Computed values

Zr2AuZn in I4/mmm | SCAN+rVV10 | average DOS within approximately ±0.2 eV of the Fermi level 0.862 states/eV per atom | Fermi-surface average of vF 4.928 10⁵ m/s
PtNi4Al5 in #123 | OFR2 | average DOS within approximately ±0.2 eV of the Fermi level 0.408 states/eV per atom
Ni2As in #71 | LDA | average DOS within approximately ±0.2 eV of the Fermi level 0.487 states/eV per atom | Fermi-surface average of vF 5.301 10⁵ m/s
HfZrMn4 in #216 | AM05 | average DOS within approximately ±0.2 eV of the Fermi level 1.095 states/eV per atom | spin polarization near the Fermi level 36.65 % | largest on-site spin moment 0.770 μB
Sr2MnO3 in #71, uniaxial [010] strain of +0.5% | HSE06 | average DOS within approximately ±0.2 eV of the Fermi level 0.079 states/eV per atom | spin polarization near the Fermi level -4.20 % | energy difference ΔE with respect to the unstrained lattice 0.209 meV per atom | uniaxial stress (+ tensile, − compressive) 0.944 GPa
Ti2VAlN2 in #44 | v2-sregTM (remark: doubtful: the average over energy may be far from the value at the Fermi level itself, and can even change the other way) | average DOS within approximately ±0.2 eV of the Fermi level 0.616 states/eV per atom
HfPt2Se4Te2 in #164 | mTASK (remark: doubtful) | average DOS within approximately ±0.2 eV of the Fermi level 0.172 states/eV per atom
Y4AgCd in #123, fixed Y4AgIn cell | r2SCAN | average DOS within approximately ±0.2 eV of the Fermi level 1.524 states/eV per atom | direction-averaged ωp 3.034 eV | in-plane Drude plasma frequency 3.388 eV | unscreened plasma frequency along c 2.158 eV | product of resistivity and electron mean free path, averaged over directions 15.18 10⁻¹⁶ Ω m² | resistivity–mean free path product in the basal plane 12.23 10⁻¹⁶ Ω m²
BaZn2AgSi in I4mm, on the lattice of BaMg2AgSi | r2SCAN | average DOS within approximately ±0.2 eV of the Fermi level 0.412 states/eV per atom | direction-averaged ωp 4.442 eV | in-plane Drude plasma frequency 4.481 eV | unscreened plasma frequency along c 4.363 eV | product of resistivity and electron mean free path, averaged over directions 17.32 10⁻¹⁶ Ω m² | resistivity–mean free path product in the basal plane 16.08 10⁻¹⁶ Ω m²
RuCuAl in I4mm | PBEsol | average DOS within approximately ±0.2 eV of the Fermi level 0.992 states/eV per atom | Fermi-surface average of vF 2.898 10⁵ m/s | G_Hill 67.17 GPa | VRH Young's modulus 180.2 GPa | direction-averaged ωp 4.784 eV | in-plane Drude plasma frequency 5.032 eV
Ta2Li in #11, under an applied pressure of 20 GPa | PBEsol | average DOS within approximately ±0.2 eV of the Fermi level 0.789 states/eV per atom
NaMgLaAg in #216, fixed CaMgLaAg cell | r²SCAN+rVV10 | average DOS within approximately ±0.2 eV of the Fermi level 0.942 states/eV per atom | Fermi-surface average of vF 3.467 10⁵ m/s
CaCuF6 in #148, (0001)-plane biaxial strain: +0.8% | r2SCAN (remark: doubtful: the average over energy may be far from the value at the Fermi level itself, and can even change the other way) | average DOS within approximately ±0.2 eV of the Fermi level 0.654 states/eV per atom
Mg4PdAg in #123 | N12 | average DOS within approximately ±0.2 eV of the Fermi level 0.337 states/eV per atom | G_Hill 30.15 GPa | VRH Young's modulus 77.99 GPa | elastic constant C11 89.94 GPa | elastic constant C12 52.70 GPa | elastic constant C13 54.86 GPa
SrPt2Zn3 in P6/mmm, +2.25% shear strain between [11-20] and [1-100] | r2SCAN | average DOS within approximately ±0.2 eV of the Fermi level 0.331 states/eV per atom | energy difference ΔE with respect to the unstrained lattice 1.223 meV per atom | shearing stress 0.928 GPa
Pd3AgCu2 in #164, +1.2% [11-20]/[0001] shear strain | HISS | average DOS within approximately ±0.2 eV of the Fermi level 0.267 states/eV per atom | energy difference ΔE with respect to the unstrained lattice 0.275 meV per atom | shearing stress 0.539 GPa
Y2B in #166 | r2SCAN | average DOS within approximately ±0.2 eV of the Fermi level 1.554 states/eV per atom | Fermi-surface average of vF 1.739 10⁵ m/s
Mo4SiC2P in #187 | PBEsol | average DOS within approximately ±0.2 eV of the Fermi level 0.617 states/eV per atom | G_Hill 95.54 GPa | VRH Young's modulus 253.3 GPa | elastic constant C11 334.7 GPa | elastic constant C12 143.9 GPa | elastic constant C13 221.4 GPa
Pt3Al in #187 | LDA | average DOS within approximately ±0.2 eV of the Fermi level 0.476 states/eV per atom
W3Ge in #223, fixed Cr3Ge cell | AM05 | average DOS within approximately ±0.2 eV of the Fermi level 0.327 states/eV per atom
TaAgGe2 in #129 | optB88-vdW | average DOS within approximately ±0.2 eV of the Fermi level 0.320 states/eV per atom
β-gold monoselenide | rVV10 | average DOS within approximately ±0.2 eV of the Fermi level 0.127 states/eV per atom
Ni2CuGa4 in #139 | LDA | average DOS within approximately ±0.2 eV of the Fermi level 0.345 states/eV per atom
Ca2RhPdGa in Imm2 | GAM | average DOS within approximately ±0.2 eV of the Fermi level 0.452 states/eV per atom
Ti2S2SeTe in P3m1 | rVV10 | average DOS within approximately ±0.2 eV of the Fermi level 0.445 states/eV per atom | G_Hill 22.76 GPa | VRH Young's modulus 57.13 GPa | elastic constant C11 107.3 GPa | elastic constant C12 29.22 GPa | elastic constant C13 14.80 GPa
ScPd2Ag in #123 | PBEsol | average DOS within approximately ±0.2 eV of the Fermi level 0.322 states/eV per atom | Fermi-surface average of vF 2.560 10⁵ m/s | G_Hill 62.73 GPa | VRH Young's modulus 165.4 GPa | elastic constant C11 214.8 GPa | elastic constant C12 109.0 GPa
rubidium monosilicide in #156 | LDA | average DOS within approximately ±0.2 eV of the Fermi level 0.355 states/eV per atom | Fermi-surface average of vF 3.856 10⁵ m/s
Ti2Ru3Al in #123, +3.6% biaxial (001) strain at constant perpendicular cell length | HSE06 (remark: doubtful) | average DOS within approximately ±0.2 eV of the Fermi level 0.346 states/eV per atom
Zr2S3Te in #156, (0001)-plane biaxial strain: +0.5% | HSE06 | average DOS within approximately ±0.2 eV of the Fermi level 0.127 states/eV per atom
Hf8Pd in #139 | r²SCAN+SOC | average DOS within approximately ±0.2 eV of the Fermi level 1.150 states/eV per atom
BaPtSb in P-6m2 | MGGAC | average DOS within approximately ±0.2 eV of the Fermi level 0.549 states/eV per atom | Fermi-surface average of vF 5.357 10⁵ m/s
BaYTe2 in R-3m | MS2 | average DOS within approximately ±0.2 eV of the Fermi level 0.450 states/eV per atom | Fermi-surface average of vF 5.834 10⁵ m/s